Simulation summary

| Compound | Theory | Remark | Result |
|---|---|---|---|
| amorphous Ta49Ti31Hf20 oxide | r2SCAN with HSE06's shift | a learned potential made the glass | computed optical band gap (Tauc) 4.26 eV; n at 633 nm 2.205 |
| amorphous Si42H26N22O10 at 2.131 g/cm³ | r2SCAN+rVV10 | a learned potential made the glass | Young modulus 88.5 GPa; bond length averaged over all bonds 1.896 Å; formation energy -0.764 eV per atom; pressure -0.45 GPa |
| amorphous Si87Al13 oxynitride with 23% N | HSE06 | a learned potential made the glass | computed electronic gap counting tail states 5.07 eV |
| a-(ZnO)0.791(Al2O3)0.099(SnO2)0.11 | r2SCAN with HSE06's shift | a learned potential made the glass | n at 633 nm 1.952 |
| a-(HfO2)0.942(La2O3)0.058 | r2SCAN with HSE06's shift | a learned potential made the glass | computed optical band gap (Tauc) 5.51 eV; n at 633 nm 2.086 |
| amorphous Si39Y36Al25 oxynitride with 20% N | r2SCAN with HSE06's shift | a learned potential made the glass | computed optical band gap (Tauc) 5.14 eV; n at 633 nm 1.836 |
| a-Si0.93Mg0.07O0.867N0.709 | r²SCAN | a learned potential made the glass | static relative permittivity 7.16 |
| a-(TiO2)0.575(SiO2)0.276(La2O3)0.075(Nb2O5)0.075 | r2SCAN+rVV10 | a learned potential made the glass | ρ 4.051 g cm⁻³; Young modulus 90.9 GPa; mean number of nearest neighbours around a cation 5.43; bond length averaged over all bonds 1.990 Å; formation energy -3.22 eV per atom |
| amorphous Ta55Hf45 oxide | r2SCAN+rVV10 | a learned potential made the glass | ρ 8.317 g cm⁻³; Young modulus 113 GPa; mean number of nearest neighbours around a cation 5.96; bond length averaged over all bonds 2.026 Å; formation energy -3.32 eV per atom |
| a-Ge11.5As34Se54.5 (at.%) | a learned potential | - | ρ 4.138 g cm⁻³; atom density 32.42 atoms/nm³; average coordination number Z 2.586 |
| amorphous La57Mg43 oxide | r2SCAN with HSE06's shift | a learned potential made the glass | computed optical band gap (Tauc) 4.95 eV; n at 633 nm 1.987 |
| amorphous Hf57Al43 oxynitride with 25% N | r2SCAN+rVV10 | a learned potential made the glass | ρ 7.370 g cm⁻³; Young modulus 154 GPa; mean number of nearest neighbours around a cation 5.34; bond length averaged over all bonds 2.017 Å; formation energy -2.97 eV per atom |
| a-Si0.67Al0.33O0.956N0.586 | r2SCAN+rVV10 | a learned potential made the glass | ρ 2.822 g cm⁻³; Young modulus 157 GPa; mean number of nearest neighbours around a cation 4.11; bond length averaged over all bonds 1.733 Å; formation energy -2.24 eV per atom |
| amorphous Sn53Ga39W8 oxide | r2SCAN+rVV10 | a learned potential made the glass | ρ 6.174 g cm⁻³; Young modulus 121 GPa; mean number of nearest neighbours around a cation 5.36; bond length averaged over all bonds 1.994 Å; formation energy -1.87 eV per atom |
| a-(In2O3)0.19(SnO2)0.333(ZnO)0.238(ZrO2)0.238 | r2SCAN with HSE06's shift | a learned potential made the glass | n at 633 nm 2.088 |
| a-Si20As45Te35 (at.%) | r²SCAN | a learned potential made the glass | static relative permittivity 15.3 |
| a-(ZnO)0.544(In2O3)0.183(ZrO2)0.272 | r2SCAN with HSE06's shift | a learned potential made the glass | n at 633 nm 2.099 |
| a-(Ta2O5)0.395(ZnO)0.45(Nb2O5)0.155 | r2SCAN with HSE06's shift | a learned potential made the glass | computed optical band gap (Tauc) 4.54 eV; n at 633 nm 2.068 |
| amorphous C69H31 at 1.877 g/cm³ | r2SCAN+rVV10 | a learned potential made the glass | Young modulus 132 GPa; average atomic coordination 3.20; bond length averaged over all bonds 1.433 Å; formation energy 0.229 eV per atom; pressure 4.7 GPa |
| amorphous lanthanum hafnium tantalum oxide (Hf/(La+Hf+Ta) = 0.44, Ta/(La+Hf+Ta) = 0.1) | r²SCAN | a learned potential made the glass | static relative permittivity 22.3 |
| a-(ZrO2)0.576(SiO2)0.377(Ta2O5)0.047 | r2SCAN+rVV10 | a learned potential made the glass | ρ 4.498 g cm⁻³; Young modulus 94.8 GPa; mean number of nearest neighbours around a cation 5.30; bond length averaged over all bonds 1.966 Å; formation energy -3.31 eV per atom |
| a-Ge19Se81 (at.%) | r²SCAN | a learned potential made the glass | static relative permittivity 7.71 |
| a-(In2O3)0.515(SnO2)0.394(WO3)0.091 | r2SCAN+rVV10 | a learned potential made the glass | ρ 6.847 g cm⁻³; Young modulus 108 GPa; mean number of nearest neighbours around a cation 5.72; bond length averaged over all bonds 2.120 Å; formation energy -1.81 eV per atom |
| a-(HfO2)0.795(Al2O3)0.205 | r2SCAN+rVV10 | a learned potential made the glass | ρ 7.755 g cm⁻³; Young modulus 155 GPa; mean number of nearest neighbours around a cation 5.84; bond length averaged over all bonds 2.026 Å; formation energy -3.56 eV per atom |